Li2CaSi4S4 (P-3m1) was studied in G0W0 with the Wannier-Mott model (from r2SCAN) (remark: with the binding by the Wannier-Mott model), where its computed E_g^opt (G0W0+BSE) equals 1.94 eV and its G0W0-BSE energy of the first direct exciton equals 1.94 eV. Within G0W0 with the Bethe-Salpeter equation (from r2SCAN), BN (F-43m) (remark: estimated for the indirect exciton, with the direct one at 11.19 eV) is found to have a computed E_g^opt (G0W0+BSE) of 6.22 eV. In the lab, it shows a band gap of 6.5 eV (cubic). PdRe2O8 (P-4) was studied in G0W0 with the Bethe-Salpeter equation (from r2SCAN), where its computed E_g^opt (G0W0+BSE) equals 1.88 eV, its G0W0-BSE energy of the first direct exciton equals 1.90 eV and its S_1 exciton binding energy on the G₀W₀ band structure equals 1.70 eV. Within G0W0 with the Wannier-Mott model (from r2SCAN), MoB2S4 (P3m1) (remark: estimated for the indirect exciton, with the direct one at 2.30 eV, and with the binding by the Wannier-Mott model) is found to have a computed E_g^opt (G0W0+BSE) of 1.97 eV. Rb4Au3Br (Im-3m) was studied in G0W0 with the Wannier-Mott model (from r2SCAN) (remark: with the binding by the Wannier-Mott model), where its computed E_g^opt (G0W0+BSE) equals 2.84 eV. CaAuTiNbO6 (R3) was studied in G0W0 with the Bethe-Salpeter equation (from r2SCAN) (remark: estimated for the indirect exciton, with the direct one at 2.83 eV), where its computed E_g^opt (G0W0+BSE) equals 2.53 eV. (Se4)(SO3F)2 (C2/m) was studied in G0W0 with the Bethe-Salpeter equation (from r2SCAN), where its computed E_g^opt (G0W0+BSE) equals 1.85 eV, its G0W0-BSE energy of the first direct exciton equals 1.85 eV and its computed excitonic binding energy entering the optical bandgap equals 0.74 eV. Within G0W0 with the Wannier-Mott model (from r2SCAN), YMg5Al9C10 (P1) (remark: with the binding by the Wannier-Mott model) is found to have a computed E_g^opt (G0W0+BSE) of 2.41 eV and a G0W0-BSE energy of the first direct exciton of 2.45 eV. Within G0W0 with the Wannier-Mott model (from r2SCAN), SrHg3Ti4O12 (R-3) (remark: with the binding by the Wannier-Mott model) is found to have a computed E_g^opt (G0W0+BSE) of 3.48 eV and a G0W0-BSE energy of the first direct exciton of 3.48 eV. Within G0W0 with the Bethe-Salpeter equation (from r2SCAN), rock salt BaO is found to have a computed E_g^opt (G0W0+BSE) of 3.48 eV, a G0W0-BSE energy of the first direct exciton of 3.48 eV and a computed excitonic binding energy entering the optical bandgap of 0.34 eV. In experiments on BaO (Fm-3m), the band gap is 3.98 eV (NaCl structure, 2 K, direct, at X). Within G0W0 with the Bethe-Salpeter equation (from r2SCAN), MoO3 (P31m) (remark: estimated for the indirect exciton, with the direct one at 3.52 eV) is found to have a computed E_g^opt (G0W0+BSE) of 3.14 eV. Measurements on MoO3 (Pnma) find an optical gap of 3.05 eV. K2NaAlH2F4 (I4/mmm) was studied in G0W0 with the Bethe-Salpeter equation (from r2SCAN) (remark: estimated for the indirect exciton, with the direct one at 8.63 eV), where its computed E_g^opt (G0W0+BSE) equals 8.44 eV. Sn23O44 (P2/m) was studied in G0W0 with the Wannier-Mott model (from r2SCAN) (remark: estimated for the indirect exciton, with the direct one at 3.06 eV, and with the binding by the Wannier-Mott model), where its computed E_g^opt (G0W0+BSE) equals 1.68 eV. Within G0W0 with the Wannier-Mott model (from r2SCAN), GeSiB5 (Cm) (remark: estimated for the indirect exciton, with the direct one at 2.68 eV, and with the binding by the Wannier-Mott model) is found to have a computed E_g^opt (G0W0+BSE) of 2.08 eV. HgTc2O8 (P-3) was studied in G0W0 with the Bethe-Salpeter equation (from r2SCAN) (remark: estimated for the indirect exciton, with the direct one at 3.19 eV), where its computed E_g^opt (G0W0+BSE) equals 3.07 eV. SbAs7Cl20 (P1) was studied in G0W0 with the Bethe-Salpeter equation (from r2SCAN), where its computed E_g^opt (G0W0+BSE) equals 2.23 eV, its G0W0-BSE energy of the first direct exciton equals 2.23 eV and its computed excitonic binding energy entering the optical bandgap equals 1.31 eV. KBaHfNbO6 (F-43m) was studied in G0W0 with the Bethe-Salpeter equation (from r2SCAN), where its computed E_g^opt (G0W0+BSE) equals 3.71 eV, its G0W0-BSE energy of the first direct exciton equals 3.71 eV and its computed excitonic binding energy entering the optical bandgap equals 0.51 eV. Within G0W0 with the Bethe-Salpeter equation (from r2SCAN), InPa3N6 (Cmc2_1) (remark: estimated for the indirect exciton, with the direct one at 2.85 eV) is found to have a computed E_g^opt (G0W0+BSE) of 2.73 eV. Within G0W0 with the Bethe-Salpeter equation (from r2SCAN), GeNbCl5F3 (P-1) is found to have a computed E_g^opt (G0W0+BSE) of 1.84 eV, a G0W0-BSE energy of the first direct exciton of 1.87 eV and a S_1 exciton binding energy on the G₀W₀ band structure of 2.50 eV. LaAlN2 (P2_1/c) was studied in G0W0 with the Bethe-Salpeter equation (from r2SCAN) (remark: estimated for the indirect exciton, with the direct one at 3.92 eV), where its computed E_g^opt (G0W0+BSE) equals 3.79 eV. Within G0W0 with the Bethe-Salpeter equation (from r2SCAN), SnSiF6 (R-3m) (remark: estimated for the indirect exciton, with the direct one at 7.65 eV) is found to have a computed E_g^opt (G0W0+BSE) of 7.36 eV. Within G0W0 with the Bethe-Salpeter equation (from r2SCAN), C8H8BNF2 (P2_1) is found to have a computed E_g^opt (G0W0+BSE) of 2.13 eV, a G0W0-BSE energy of the first direct exciton of 2.20 eV and a computed excitonic binding energy entering the optical bandgap of 1.35 eV.